[PET-OMAD-S (machine-learned potential)] intermetallic NiCu4 [I4/m, tetragonal], +2.4% biaxial strain in the (001) plane, other dimensions held (remark: without LO-TO splitting): highest-frequency Γ mode without LO–TO splitting = 218 cm-1
[SevenNet-l3i5 (machine-learned potential)] CaPtNiGa2 [I-4m2] (remark: doubtful: it relaxed to a cell whose proportions differ from the given one's by over 8%; without LO-TO splitting): highest-frequency Γ mode without LO–TO splitting = 218 cm-1